TiZrTaSe6 in P3m1
functional: DFT (LDA)
electronic density of states near the Fermi level (within about 0.2 eV): 0.413 states/eV per atom